Calculated properties

| Crystal | System | Method | Remark | E_b of the pristine domain wall (same wall area) [eV] |
|---|---|---|---|---|
| Si_Al at the 180° domain wall parallel to (21-30) in hexagonal wurtzite AlN | an IDB* with a kink every 2½ cells, whose step moves those kinks, charge +1, one defect per 123 Å² of wall | HSE06 on r2SCAN+rVV10 geometries | not checked against measurements | 1.497 |
| lanthanum substituted on the hafnium site at the 180° domain wall on (100) in ferroelectric Pca2_1 HfO2 | with the tetragonal pattern kept and the polar layers in register, charge -1, defect at (0.5, 0, 0.5) of the non-polar parent's cell, one defect per 51 Å² of wall, wall moving with oxygen staying in its cation tetrahedron | LDA on r2SCAN+rVV10 geometries | not checked against measurements; depends on the cell's width | 0.316 |
| yttrium substituted on the hafnium site at the 180° domain wall on (010) in ferroelectric Pca2_1 Hf0.5Zr0.5O2 | with the tetragonal pattern kept and the polar layers in register, cations ordered in planes that alternate along c, charge -1, defect at (0, 0, 0) of the non-polar parent's cell, one defect per 53 Å² of wall, wall moving with oxygen staying in its cation tetrahedron | LDA on r2SCAN+rVV10 geometries | not checked against measurements | 0.080 |
| aluminum substituted on the hafnium site at the 180° domain wall on (110) in ferroelectric Pca2_1 Hf0.5Zr0.5O2 | with the tetragonal pattern reversed and the polar layers in register, cations ordered in planes that alternate along c, charge -1, defect at (0, 0, 0) of the non-polar parent's cell, one defect per 74 Å² of wall, wall moving with oxygen crossing the cation plane | HSE06 on r2SCAN+rVV10 geometries | not checked against measurements; depends on the cell's width | 0.283 |
| Sc in place of Al paired with a vacancy of N at the 180° domain wall on (11-20) in wurtzite AlN | the armchair inversion boundary, charge +1, defect at (0.333, 0.667, 0) and (0.333, 0.667, -0.5) of the non-polar parent's cell, one defect per 107 Å² of wall, wall moving held flat | r2SCAN on r2SCAN+rVV10 geometries | not checked against measurements | 2.048 |
| Hf in place of Al at the 180° domain wall on (10-10) in wurtzite AlN | the zigzag inversion boundary IDB*, charge +1, one defect per 93 Å² of wall, wall moving held flat | LDA on r2SCAN+rVV10 geometries | not checked against measurements | 2.976 |
| Fe_Ti–V_O defect dipole at a (100) 180° ferroelectric domain wall in tetragonal PbTiO3 | with a and b clamped to SrTiO3, charge +1, defect at (0.5, 0.5, 0.5) and (0.5, 0.5, 0) of the non-polar parent's cell, one defect per 65 Å² of wall, wall moving held flat | r2SCAN+rVV10 | not checked against measurements | 0.317 |
| nitrogen substituted on the oxygen site at the 180° domain wall on (010) in ferroelectric Pca2_1 Hf0.5Zr0.5O2 | with the tetragonal pattern reversed and the polar layers in register, which is locally Pbca, cations ordered in planes that alternate along c, charge -1, defect at (0.25, 0.25, 0.25) of the non-polar parent's cell, 4-fold O site, one defect per 53 Å² of wall, wall moving with oxygen crossing the cation plane | LDA on r2SCAN+rVV10 geometries | not checked against measurements | 0.766 |
| polar orthorhombic Pca2₁ HfO2 with Al on an Hf site paired with a vacant O site at the 180° domain wall on (010) | with the tetragonal pattern reversed and the polar layers in register, which is locally Pbca, charge +1, defect at (0, 0, 0) and (-0.25, -0.25, -0.25) of the non-polar parent's cell, 3-fold O site, one defect per 53 Å² of wall, wall moving with oxygen crossing the cation plane | LDA on r2SCAN+rVV10 geometries | not checked against measurements | 0.840 |
| a vacancy of O at the 180° domain wall on (100) in polar orthorhombic (Pca21) Hf0.5Zr0.5O2 | with the tetragonal pattern kept and the polar layers in register, cations ordered in planes that alternate along c, charge 0, defect at (0.25, 0.25, 0.25) of the non-polar parent's cell, 4-fold O site, one defect per 51 Å² of wall, wall moving with oxygen staying in its cation tetrahedron | r2SCAN+rVV10 | not checked against measurements; depends on the cell's width | 0.281 |
| Mg_Al at the 180° domain wall parallel to (21-30) in hexagonal wurtzite AlN | an IDB* with a kink every 2½ cells, whose step moves those kinks, charge -1, one defect per 82 Å² of wall | r2SCAN on r2SCAN+rVV10 geometries | not checked against measurements | 1.027 |
| Sc in place of Al paired with O in place of N at the 180° domain wall on (21-30) in wurtzite AlN | an IDB* with a kink every 2½ cells, whose step moves those kinks, charge +1, defect at (0.333, 0.667, 0) and (0.667, 0.333, 0) of the non-polar parent's cell, one defect per 82 Å² of wall | r2SCAN+rVV10 | not checked against measurements | 1.025 |
| Sc_Ga + O_N complex at the (10-10)-plane 180° domain wall in wurtzite GaN | the zigzag inversion boundary IDB*, charge +1, defect at (0.333, 0.667, 0) and (-0.333, 0.333, 0) of the non-polar parent's cell, one defect per 99 Å² of wall, wall moving held flat | PBEsol on r2SCAN+rVV10 geometries | not checked against measurements | 3.305 |
| Al_Zn at the 180° domain wall parallel to (21-30) in hexagonal wurtzite ZnO | an IDB* with a kink every 2½ cells, whose step moves those kinks, charge +1, one defect per 89 Å² of wall | r2SCAN on r2SCAN+rVV10 geometries | not checked against measurements | 0.486 |
| gadolinium substituted on the zirconium site at the 180° domain wall on (010) in ferroelectric Pca2_1 ZrO2 | with the tetragonal pattern reversed and the polar layers in register, which is locally Pbca, charge -1, defect at (0, 0, 0) of the non-polar parent's cell, one defect per 54 Å² of wall, wall moving with oxygen crossing the cation plane | r2SCAN on r2SCAN+rVV10 geometries | not checked against measurements | 0.688 |
| silicon substituted on the hafnium site at the 180° domain wall on (110) in ferroelectric Pca2_1 Hf0.5Zr0.5O2 | with the tetragonal pattern reversed and the polar layers in register, cations ordered in planes that alternate along c, charge 0, defect at (0.5, 0.5, 0) of the non-polar parent's cell, one defect per 74 Å² of wall, wall moving with oxygen crossing the cation plane | r2SCAN on r2SCAN+rVV10 geometries | not checked against measurements; depends on the cell's width | 0.262 |
| O_N at the 180° domain wall parallel to (10-10) in hexagonal wurtzite AlN | the zigzag inversion boundary IDB*, charge +1, one defect per 93 Å² of wall, wall moving held flat | LDA on r2SCAN+rVV10 geometries | not checked against measurements | 2.976 |
| Ta in place of Al at the 180° domain wall on (11-20) in wurtzite AlN | the armchair inversion boundary, charge +2, one defect per 107 Å² of wall, wall moving held flat | LDA on r2SCAN+rVV10 geometries | not checked against measurements | 1.946 |
| polar orthorhombic Pca2₁ HfO2 with Y on an Hf site paired with a vacant O site at the 180° domain wall on (110) | with the tetragonal pattern reversed and the polar layers in register, charge +1, defect at (0, 0, 0) and (0.25, -0.25, 0.25) of the non-polar parent's cell, 3-fold O site, one defect per 73 Å² of wall, wall moving with oxygen crossing the cation plane | HSE06 on r2SCAN+rVV10 geometries | not checked against measurements; depends on the cell's width | 0.308 |
| Sc_Ga–V_N complex at the 180° (21-30) domain wall in wurtzite GaN | an IDB* with a kink every 2½ cells, whose step moves those kinks, charge +1, defect at (0.333, 0.667, 0) and (-0.333, 0.333, 0) of the non-polar parent's cell, one defect per 87 Å² of wall | r2SCAN+rVV10 | not checked against measurements | 1.138 |
| polar orthorhombic Pca2₁ Hf0.5Zr0.5O2 with Sc on an Hf site paired with a vacant O site at the 180° domain wall on (010) | with the tetragonal pattern reversed and the polar layers in register, which is locally Pbca, cations ordered in planes that alternate along c, charge +1, defect at (0, 0, 0) and (0.25, -0.25, 0.25) of the non-polar parent's cell, 3-fold O site, one defect per 53 Å² of wall, wall moving with oxygen crossing the cation plane | HSE06 on r2SCAN+rVV10 geometries | not checked against measurements | 0.849 |
| polar orthorhombic Pca2₁ ZrO2 with La on an Zr site paired with a vacant O site at the 180° domain wall on (010) | with the tetragonal pattern kept and the polar layers in register, charge +1, defect at (0, 0, 0) and (0.25, -0.25, 0.25) of the non-polar parent's cell, 3-fold O site, one defect per 54 Å² of wall, wall moving with oxygen staying in its cation tetrahedron | PBEsol on r2SCAN+rVV10 geometries | not checked against measurements | 0.098 |
| Fe-for-Li substitution at a (11-20)-plane 180° domain wall in the R3c phase of LiNbO3 | the Y wall, charge +2, defect at (0.25, 0.25, 0.25) of the non-polar parent's rhombohedral cell, one defect per 82 Å² of wall | r2SCAN+rVV10 | not checked against measurements | 0.212 |
| lanthanum substituted on the hafnium site at the 180° domain wall on (010) in ferroelectric Pca2_1 Hf0.5Zr0.5O2 | with the tetragonal pattern kept and the polar layers in register, cations ordered in planes that alternate along c, charge -1, defect at (0, 0, 0) of the non-polar parent's cell, one defect per 53 Å² of wall, wall moving with oxygen staying in its cation tetrahedron | r2SCAN on r2SCAN+rVV10 geometries | not checked against measurements | 0.158 |